LiSbO2 in R-3m / GGA-PBE (remark: without LO-TO splitting) / highest zone-center phonon frequency: 408 cm⁻¹
rutile NiF2 / r²SCAN (remark: not the ground state) / net magnetic moment: 0.67 μB per atom